First-principles data

[LAK on r²SCAN geometries] a-InZnO (In:Zn = 1:5), Zn atom (bonded to 4 O; 2.57 Å from the defect) at interstitial H (charge +1; as a hydroxyl; nearest metals Zn at 2.4 Å, Zn at 2.4 Å, Zn at 2.6 Å, Zn at 2.6 Å and In at 2.7 Å) (remark: such values missed their lab check; a learned potential made the glass): C_Q(⁶⁷Zn) = -9.6 MHz
[DFT-r2SCAN] amorphous Ga-Zn oxide (Ga:Zn = 2:1), Zn atom (bonded to 4 O; 3.61 Å from the defect) at an O vacancy (charge 0; the missing O was bonded to 2 Ga and 1 Zn; nearest metals Ga at 1.7 Å, Zn at 1.7 Å, Ga at 2.4 Å, Ga at 3.2 Å and Ga at 3.5 Å) (remark: such values missed their lab check; a learned potential made the glass): C_Q(⁶⁷Zn) = -17.1 MHz, quadrupolar asymmetry = 0.55
[DFT-r2SCAN] amorphous indium gallium zinc oxide with an atomic ratio of In:Ga:Zn = 2:1:2, Zn atom (bonded to 5 O; 3.69 Å from the defect) at an O vacancy (charge 0; the missing O was bonded to 1 Ga and 3 Zn; nearest metals Zn at 1.2 Å, Ga at 1.9 Å, Zn at 2.3 Å, Zn at 2.6 Å and Zn at 3.6 Å) (remark: such values missed their lab check; a learned potential made the glass): C_Q(⁶⁷Zn) = 4.0 MHz, quadrupolar asymmetry = 0.30
[LAK on r²SCAN geometries] amorphous indium gallium zinc oxide with an atomic ratio of In:Ga:Zn = 2:1:3, Zn atom (bonded to 4 O; 2.55 Å from the defect) at an O vacancy (charge +2; the missing O was bonded to 2 In and 2 Zn; nearest metals In at 2.4 Å, In at 2.4 Å, Zn at 2.6 Å, Zn at 3.4 Å and Zn at 3.5 Å) (remark: such values missed their lab check; a learned potential made the glass): C_Q(⁶⁷Zn) = 27.7 MHz
[HSE06 on r²SCAN geometries] amorphous In-Ga-Zn oxide (In:Ga:Zn = 1:1:4), Zn atom (bonded to 5 O; to 4 O without the defect; 3.95 Å from the defect) at interstitial H (charge -1; as H on metal; nearest metals Zn at 1.6 Å, Zn at 1.8 Å, Zn at 2.7 Å, Zn at 3.0 Å and Ga at 3.1 Å) (remark: such values missed their lab check; a learned potential made the glass; usually not the lowest form at this charge): C_Q(⁶⁷Zn) = 16.3 MHz
[HSE06 on r²SCAN geometries] amorphous indium gallium zinc oxide with an atomic ratio of In:Ga:Zn = 10:1:1, Zn atom (bonded to 4 O; 2.95 Å from the defect) at interstitial H (charge -1; as a hydroxyl; nearest metals In at 2.6 Å, In at 2.6 Å, In at 2.8 Å, In at 2.9 Å and Zn at 2.9 Å) (remark: such values missed their lab check; a learned potential made the glass; metals trap two of the electrons, and in HSE06 such forms are almost never as stable as charge +1; includes a lasting rearrangement of the glass): C_Q(⁶⁷Zn) = 29.4 MHz
[LAK on r²SCAN geometries] a-GaZnO (Ga:Zn = 1:2), Zn atom (bonded to 4 O; 3.58 Å from the defect) at an O vacancy holding one H (charge -1; as H on metal; the missing O was bonded to 1 Ga and 2 Zn; nearest metals Zn at 1.3 Å, Zn at 2.0 Å, Ga at 2.7 Å, Ga at 3.2 Å and Ga at 3.4 Å) (remark: such values missed their lab check; a learned potential made the glass; metals trap two of the electrons, and in HSE06 such forms are almost never as stable as charge +1): C_Q(⁶⁷Zn) = -19.3 MHz
[DFT-r2SCAN] amorphous In-Ga-Zn oxide (In:Ga:Zn = 1:3:6), Zn atom (bonded to 4 O; to 3 O without the defect; 3.88 Å from the defect) at an O vacancy with one H 2.9 Å away (charge -1; as H on metal; the missing O was bonded to 1 Ga and 2 Zn; the metals nearest to the vacant site are Ga at 1.5 Å, Zn at 1.7 Å, Zn at 1.8 Å, Zn at 2.7 Å and Ga at 3.3 Å) (remark: such values missed their lab check; a learned potential made the glass; metals trap two of the electrons, and in HSE06 such forms are almost never as stable as charge +1): C_Q(⁶⁷Zn) = 27.5 MHz, quadrupolar asymmetry = 0.86
[LAK on r²SCAN geometries] a-InZnO (In:Zn = 1:3), Zn atom (bonded to 3 O; to 4 O without the defect; 1.34 Å from the defect) at an O vacancy with one H 3.7 Å away (charge -1; as H on metal; the missing O was bonded to 4 Zn; the metals nearest to the vacant site are Zn at 1.3 Å, Zn at 1.7 Å, Zn at 1.7 Å, Zn at 2.8 Å and In at 3.3 Å) (remark: such values missed their lab check; a learned potential made the glass; it may ionize in a larger cell; metals trap two of the electrons, and in HSE06 such forms are almost never as stable as charge +1; includes a lasting rearrangement of the glass): C_Q(⁶⁷Zn) = 31.8 MHz
[r²SCAN with semicore states] a-InZnO (In:Zn = 1:2), Zn atom (bonded to 4 O at 1.91 to 2.00 Å), pristine, quenched model 7 (remark: such values missed their lab check; a learned potential made the glass): C_Q(⁶⁷Zn) = 21.6 MHz
[LAK on r²SCAN geometries] amorphous indium gallium zinc oxide with an atomic ratio of In:Ga:Zn = 1:4:1, Zn atom (bonded to 4 O; 2.73 Å from the defect) at an O vacancy holding one H (charge +1; as H on metal; the missing O was bonded to 2 Ga; nearest metals Ga at 1.8 Å, Ga at 2.4 Å, Zn at 2.7 Å, Ga at 2.9 Å and Zn at 3.0 Å) (remark: such values missed their lab check; a learned potential made the glass): C_Q(⁶⁷Zn) = -22.6 MHz
[HSE06 on r²SCAN geometries] amorphous In-Zn oxide (In:Zn = 2:1), Zn atom (bonded to 5 O; to 4 O without the defect; 3.79 Å from the defect) at interstitial H (charge +1; as a hydroxyl; nearest metals Zn at 2.4 Å, In at 2.6 Å, In at 2.7 Å, In at 2.7 Å and Zn at 3.0 Å) (remark: such values missed their lab check; a learned potential made the glass; includes a lasting rearrangement of the glass): C_Q(⁶⁷Zn) = 20.0 MHz
[LAK on r²SCAN geometries] a-InGaZnO4 obtained at a quenching rate of 3 K ps⁻¹, Zn atom (bonded to 5 O; 3.84 Å from the defect) at an O vacancy holding one H (charge -1; as H on metal; the missing O was bonded to 1 In, 1 Ga and 1 Zn; nearest metals Ga at 1.6 Å, In at 1.9 Å, Zn at 1.9 Å, Ga at 3.2 Å and In at 3.5 Å) (remark: such values missed their lab check; a learned potential made the glass; metals trap two of the electrons, and in HSE06 such forms are almost never as stable as charge +1; includes a lasting rearrangement of the glass): C_Q(⁶⁷Zn) = -36.1 MHz
[LAK on r²SCAN geometries] amorphous indium gallium zinc oxide with an atomic ratio of In:Ga:Zn = 1:3:2, Zn atom (bonded to 5 O and 1 H; to 6 O without the defect; 1.87 Å from the defect) at an O vacancy with one H 3.9 Å away (charge -1; as H on metal; the missing O was bonded to 1 Ga and 3 Zn; the metals nearest to the vacant site are Ga at 1.6 Å, Zn at 1.6 Å, Ga at 2.0 Å, Ga at 3.2 Å and Ga at 3.3 Å) (remark: such values missed their lab check; a learned potential made the glass; it may ionize in a larger cell; metals trap two of the electrons, and in HSE06 such forms are almost never as stable as charge +1): C_Q(⁶⁷Zn) = 10.5 MHz
[LAK on r²SCAN geometries] amorphous indium gallium zinc oxide with an atomic ratio of In:Ga:Zn = 3:1:1, Zn atom (bonded to 4 O; 3.11 Å from the defect) at an O vacancy holding one H (charge +1; as H on metal; the missing O was bonded to 4 In; nearest metals In at 2.1 Å, In at 2.3 Å, In at 2.3 Å, In at 2.5 Å and In at 3.1 Å) (remark: such values missed their lab check; a learned potential made the glass): C_Q(⁶⁷Zn) = 15.0 MHz
[HSE06 on r²SCAN geometries] amorphous indium gallium zinc oxide with an atomic ratio of In:Ga:Zn = 5:1:6, Zn atom (bonded to 5 O; 3.98 Å from the defect) at an O vacancy holding two H (charge 0; as two H on metals; the missing O was bonded to 4 Zn; nearest metals Zn at 1.9 Å, Zn at 1.9 Å, Zn at 1.9 Å, Zn at 2.2 Å and Ga at 3.5 Å) (remark: such values missed their lab check; a learned potential made the glass; the sign means little, as η is near 1): C_Q(⁶⁷Zn) = -19.4 MHz
[DFT-r2SCAN] amorphous indium gallium zinc oxide with an atomic ratio of In:Ga:Zn = 1:1:2, Zn atom (bonded to 4 O; 2.43 Å from the defect) at interstitial H (charge +1; as a hydroxyl; nearest metals Zn at 2.4 Å, In at 2.6 Å, In at 2.7 Å, Zn at 2.9 Å and Zn at 3.0 Å) (remark: such values missed their lab check; a learned potential made the glass; the sign means little, as η is near 1): C_Q(⁶⁷Zn) = -16.2 MHz, quadrupolar asymmetry = 0.93
[HSE06 on r²SCAN geometries] amorphous Ga-Zn oxide (Ga:Zn = 1:1), Zn atom (bonded to 4 O; 3.40 Å from the defect) at an O vacancy (charge 0; the missing O was bonded to 2 Ga and 1 Zn; nearest metals Zn at 1.4 Å, Ga at 1.7 Å, Ga at 3.0 Å, Ga at 3.1 Å and Ga at 3.4 Å) (remark: such values missed their lab check; a learned potential made the glass): C_Q(⁶⁷Zn) = -20.5 MHz
[HSE06 on r²SCAN geometries] amorphous indium gallium zinc oxide with an atomic ratio of In:Ga:Zn = 2:3:1, Zn atom (bonded to 5 O; 2.85 Å from the defect) at interstitial H (charge +1; as a hydroxyl; nearest metals Ga at 2.4 Å, Ga at 2.5 Å, Ga at 2.6 Å, In at 2.8 Å and Zn at 2.8 Å) (remark: such values missed their lab check; a learned potential made the glass; the sign means little, as η is near 1): C_Q(⁶⁷Zn) = 12.9 MHz
[LAK on r²SCAN geometries] a-GaZnO (Ga:Zn = 1:5), Zn atom (bonded to 5 O at 1.91 to 2.48 Å), pristine, quenched model 3 (remark: such values missed their lab check; a learned potential made the glass; the sign means little, as η is near 1): C_Q(⁶⁷Zn) = 23.1 MHz
[DFT-r2SCAN] amorphous indium gallium zinc oxide with an atomic ratio of In:Ga:Zn = 2:1:1, Zn atom (bonded to 5 O; 3.78 Å from the defect) at an O vacancy (charge 0; the missing O was bonded to 2 In, 1 Ga and 1 Zn; nearest metals Ga at 2.2 Å, Zn at 2.2 Å, In at 2.3 Å, In at 2.6 Å and In at 3.0 Å) (remark: such values missed their lab check; a learned potential made the glass; includes a lasting rearrangement of the glass; the sign means little, as η is near 1): C_Q(⁶⁷Zn) = -25.9 MHz, quadrupolar asymmetry = 0.97
[LAK on r²SCAN geometries] a-InZnO (In:Zn = 1:1), Zn atom (bonded to 4 O; 3.50 Å from the defect) at an O vacancy (charge 0; the missing O was bonded to 1 In and 2 Zn; nearest metals In at 1.2 Å, Zn at 1.8 Å, Zn at 1.8 Å, In at 3.4 Å and Zn at 3.5 Å) (remark: such values missed their lab check; a learned potential made the glass): C_Q(⁶⁷Zn) = -8.6 MHz
[r²SCAN with semicore states] amorphous indium gallium zinc oxide with an atomic ratio of In:Ga:Zn = 4:1:1, Zn atom (bonded to 5 O at 1.91 to 2.37 Å), pristine, quenched model 5 (remark: such values missed their lab check; a learned potential made the glass): C_Q(⁶⁷Zn) = -21.8 MHz
[DFT-r2SCAN] a-InZnO (In:Zn = 5:1), Zn atom (bonded to 5 O; to 4 O without the defect; 2.80 Å from the defect) at interstitial H (charge -1; as a hydroxyl; nearest metals Zn at 2.5 Å, Zn at 2.6 Å, In at 2.7 Å, In at 2.7 Å and In at 2.8 Å) (remark: such values missed their lab check; a learned potential made the glass; it may ionize in a larger cell; metals trap two of the electrons, and in HSE06 such forms are almost never as stable as charge +1): C_Q(⁶⁷Zn) = 18.9 MHz, quadrupolar asymmetry = 0.80